* Au_2 supported on CH3-passivated Si(111), every top-layer Si atom capped by a single CH3, lowest total energy among the structures sampled, no cluster-surface reaction: r2SCAN+rVV10 (remark: this method missed its lab check; may include a change of the surface itself; an atom lies within the surface; includes the cost of raising sunken adatoms to the surface; the intact adatom is only metastable) energy released per atom when isolated adatoms aggregate into the cluster (positive if exothermic) 1.00 eV, dissociation energy for loss of one atom as an isolated adatom 2.00 eV
* Re_5 adsorbed on C54-phase TiSi2(001), clean surface, lowest total energy among the structures sampled, no cluster-surface reaction: r2SCAN+rVV10 (remark: this method missed its lab check; rests on an intact structure that is metastable against reacting with the surface; the thin slab distorts; the surface is metastable, as it has a lower form) energy released per atom when isolated adatoms aggregate into the cluster (positive if exothermic) 0.87 eV, dissociation energy for loss of one atom as an isolated adatom 0.62 eV, per-atom energy with the bulk metal as zero 1.48 eV, binding energy per atom relative to free atoms (positive = bound) 6.48 eV, energy to split into supported clusters of 3 and 2 atoms 2.18 eV
* Zn4/MoS2 monolayer, freestanding, with 1 in 16 top S atoms vacant, lowest total energy among the structures sampled, no cluster-surface reaction: r2SCAN+rVV10 (remark: this method missed its lab check; each separated part has a vacancy of its own) energy released per atom when isolated adatoms aggregate into the cluster (positive if exothermic) -0.14 eV, dissociation energy for loss of one atom as an isolated adatom -0.34 eV, energy to split into supported clusters of 2 and 2 atoms -0.53 eV
* 5-atom Sn nanocluster on β-Si3N4(10-10) whose surface holds 4.5 NH2 and 4.5 NH per nm², lowest total energy among the structures sampled, no cluster-surface reaction: rev-vdW-DF2 (remark: the same calculation in r2SCAN+rVV10 missed its lab check; may include a change of the surface itself) energy released per atom when isolated adatoms aggregate into the cluster (positive if exothermic) 1.41 eV, dissociation energy for loss of one atom as an isolated adatom 1.89 eV
* 4-atom Sb cluster on the hydroxylated α-Al2O3(0001) surface (bridging OH density 15.3 nm⁻²), lowest total energy among the structures sampled, no cluster-surface reaction: r2SCAN+rVV10 (remark: this method missed its lab check) energy released per atom when isolated adatoms aggregate into the cluster (positive if exothermic) 1.98 eV, dissociation energy for loss of one atom as an isolated adatom 3.09 eV, binding energy per atom relative to free atoms (positive = bound) 2.43 eV, energy to split into supported clusters of 2 and 2 atoms 2.87 eV
* adsorbed bismuth cluster of 4 atoms on the clean W-terminated WC(0001) surface, lowest total energy among the structures sampled, no cluster-surface reaction: RPBE (remark: the same calculation in r2SCAN+rVV10 missed its lab check; a larger cell may hold a lower, longer shape) energy released per atom when isolated adatoms aggregate into the cluster (positive if exothermic) 0.05 eV, dissociation energy for loss of one atom as an isolated adatom 0.02 eV, binding energy per atom relative to free atoms (positive = bound) 3.54 eV, energy to split into supported clusters of 2 and 2 atoms 0.36 eV
* GaN(10-10)-supported Zn_3 cluster (bare support), lowest total energy among the structures sampled, no cluster-surface reaction: rev-vdW-DF2 (remark: the same calculation in r2SCAN+rVV10 missed its lab check; the flat form isn't level) energy released per atom when isolated adatoms aggregate into the cluster (positive if exothermic) 0.04 eV, dissociation energy for loss of one atom as an isolated adatom 0.17 eV, per-atom energy with the bulk metal as zero 0.22 eV, binding energy per atom relative to free atoms (positive = bound) 0.88 eV
* MgO(100)-supported Bi_2 cluster (bare support), lowest total energy among the structures sampled, no cluster-surface reaction: r2SCAN+rVV10 (remark: this method missed its lab check) energy released per atom when isolated adatoms aggregate into the cluster (positive if exothermic) 1.05 eV, dissociation energy for loss of one atom as an isolated adatom 2.10 eV, binding energy per atom relative to free atoms (positive = bound) 1.45 eV
* Mn2/Mo(110), lowest total energy among the structures sampled, no cluster-surface reaction: PBEsol (remark: the same calculation in r2SCAN+rVV10 missed its lab check) energy released per atom when isolated adatoms aggregate into the cluster (positive if exothermic) 0.19 eV, dissociation energy for loss of one atom as an isolated adatom 0.37 eV, binding energy per atom relative to free atoms (positive = bound) 3.89 eV
* Pd5/Pt(111), lowest total energy among the structures sampled, no cluster-surface reaction: PBEsol (remark: the same calculation in r2SCAN+rVV10 missed its lab check) energy released per atom when isolated adatoms aggregate into the cluster (positive if exothermic) 0.30 eV, dissociation energy for loss of one atom as an isolated adatom 0.50 eV, per-atom energy with the bulk metal as zero 0.48 eV, binding energy per atom relative to free atoms (positive = bound) 3.97 eV, energy to split into supported clusters of 3 and 2 atoms 0.71 eV
* Zn4/Co(0001), lowest total energy among the structures sampled, no cluster-surface reaction: RPBE (remark: the same calculation in r2SCAN+rVV10 missed its lab check; a larger cell may hold a lower, longer shape) energy released per atom when isolated adatoms aggregate into the cluster (positive if exothermic) 0.07 eV, dissociation energy for loss of one atom as an isolated adatom 0.14 eV, per-atom energy with the bulk metal as zero -0.25 eV, binding energy per atom relative to free atoms (positive = bound) 0.99 eV, energy to split into supported clusters of 2 and 2 atoms 0.23 eV
* Sb_4/SiO2(101) (α-cristobalite, 2.4 OSiMe3 nm⁻², 2.4 OH nm⁻²), lowest total energy among the structures sampled, no cluster-surface reaction: PBEsol (remark: the same calculation in r2SCAN+rVV10 missed its lab check; an atom lies within the surface; may include a change of the surface itself; includes the cost of raising sunken adatoms to the surface) energy released per atom when isolated adatoms aggregate into the cluster (positive if exothermic) 2.63 eV
* 2-atom manganese nucleus on the clean distorted cubic TaN(100) surface, lowest total energy among the structures sampled, no cluster-surface reaction: r2SCAN+rVV10 (remark: this method missed its lab check; rests on an intact structure that is metastable against reacting with the surface; the slab's magnetism may be an artefact; a soft, vacancy-free slab, unlike the real crystal) energy released per atom when isolated adatoms aggregate into the cluster (positive if exothermic) 0.38 eV, dissociation energy for loss of one atom as an isolated adatom 0.77 eV
* In_2 cluster on a 1T-PtSe2 monolayer, lowest total energy among the structures sampled, no cluster-surface reaction: PBEsol (remark: the same calculation in r2SCAN+rVV10 missed its lab check) energy released per atom when isolated adatoms aggregate into the cluster (positive if exothermic) 0.02 eV, dissociation energy for loss of one atom as an isolated adatom 0.03 eV, binding energy per atom relative to free atoms (positive = bound) 1.91 eV
* Sb_5 cluster on the hydroxylated (-111) surface of monoclinic HfO2 with 2.3 nm⁻² terminal OH and 2.3 nm⁻² bridging OH, lowest total energy among the structures sampled, no cluster-surface reaction: rev-vdW-DF2 (remark: the same calculation in r2SCAN+rVV10 missed its lab check) energy released per atom when isolated adatoms aggregate into the cluster (positive if exothermic) 1.51 eV, dissociation energy for loss of one atom as an isolated adatom 1.00 eV, binding energy per atom relative to free atoms (positive = bound) 2.46 eV, energy to split into supported clusters of 3 and 2 atoms 1.29 eV
* a 6-atom Co cluster on bare α-MoO3(010), lowest form found, unreacted with the surface: PBEsol (remark: the same calculation in r2SCAN+rVV10 missed its lab check; an atom lies within the surface; may include a change of the surface itself; includes the cost of raising sunken adatoms to the surface) energy released per atom when isolated adatoms aggregate into the cluster (positive if exothermic) -0.58 eV, dissociation energy for loss of one atom as an isolated adatom -1.26 eV
* a 2-atom Zn cluster on bare InP(110), lowest form found, unreacted with the surface: PBEsol (remark: the same calculation in r2SCAN+rVV10 missed its lab check; the intact adatom is only metastable) energy released per atom when isolated adatoms aggregate into the cluster (positive if exothermic) -0.04 eV, dissociation energy for loss of one atom as an isolated adatom -0.09 eV
* a 4-atom Pt cluster on W(110), with half a layer of O in threefold hollows (2×1), lowest form found, unreacted with the surface: PBEsol (remark: the same calculation in r2SCAN+rVV10 missed its lab check; a larger cell may hold a lower, longer shape; rests on an intact structure that is metastable against reacting with the surface) energy released per atom when isolated adatoms aggregate into the cluster (positive if exothermic) -0.27 eV, dissociation energy for loss of one atom as an isolated adatom -1.67 eV, per-atom energy with the bulk metal as zero 0.66 eV, energy to split into supported clusters of 2 and 2 atoms -1.40 eV
* Nb5/Cu(100), lowest total energy among the structures sampled, no cluster-surface reaction: RPBE (remark: the same calculation in r2SCAN+rVV10 missed its lab check) energy released per atom when isolated adatoms aggregate into the cluster (positive if exothermic) 1.80 eV, dissociation energy for loss of one atom as an isolated adatom 1.59 eV, per-atom energy with the bulk metal as zero 1.36 eV, binding energy per atom relative to free atoms (positive = bound) 5.03 eV, energy to split into supported clusters of 3 and 2 atoms 1.84 eV
* Nb_5 cluster on 1L-MoTe2, lowest total energy among the structures sampled, no cluster-surface reaction: rev-vdW-DF2 (remark: the same calculation in r2SCAN+rVV10 missed its lab check; rests on an intact structure that is metastable against reacting with the surface) energy released per atom when isolated adatoms aggregate into the cluster (positive if exothermic) 2.49 eV, dissociation energy for loss of one atom as an isolated adatom 3.71 eV, energy to split into supported clusters of 3 and 2 atoms 4.50 eV
* Nb_6 on O-terminated TiN(111), O filling every site of the next N layer, lowest total energy among the structures sampled, no cluster-surface reaction: r2SCAN+rVV10 (remark: this method missed its lab check; a larger cell may hold a lower, longer shape; an idealized termination) energy released per atom when isolated adatoms aggregate into the cluster (positive if exothermic) 0.05 eV, dissociation energy for loss of one atom as an isolated adatom 0.74 eV, per-atom energy with the bulk metal as zero 1.76 eV, binding energy per atom relative to free atoms (positive = bound) 5.00 eV
* Au_3 on clean rutile TiO2(110), lowest total energy among the structures sampled, no cluster-surface reaction: PBEsol (remark: the same calculation in r2SCAN+rVV10 missed its lab check; depends on the slab's thickness) energy released per atom when isolated adatoms aggregate into the cluster (positive if exothermic) 1.43 eV, dissociation energy for loss of one atom as an isolated adatom 1.51 eV, per-atom energy with the bulk metal as zero 1.48 eV, binding energy per atom relative to free atoms (positive = bound) 2.25 eV
* TiC(100)-supported Al_5 cluster (bare support), lowest total energy among the structures sampled, no cluster-surface reaction: RPBE (remark: the same calculation in r2SCAN+rVV10 missed its lab check; a larger cell may hold a lower, longer shape) energy released per atom when isolated adatoms aggregate into the cluster (positive if exothermic) 0.76 eV, dissociation energy for loss of one atom as an isolated adatom 0.68 eV, per-atom energy with the bulk metal as zero 0.14 eV, binding energy per atom relative to free atoms (positive = bound) 3.02 eV, energy to split into supported clusters of 3 and 2 atoms 2.20 eV
* RuO2(110)-supported Nb_3 cluster (bare support), lowest-energy isomer located, incl. any surface reaction: r2SCAN+rVV10 (remark: this method missed its lab check; it reacts with the surface, and a lower structure may well be missing; the slab's magnetism may be an artefact) energy released per atom when isolated adatoms aggregate into the cluster (positive if exothermic) -0.69 eV, per-atom energy with the bulk metal as zero -2.63 eV, binding energy per atom relative to free atoms (positive = bound) 9.39 eV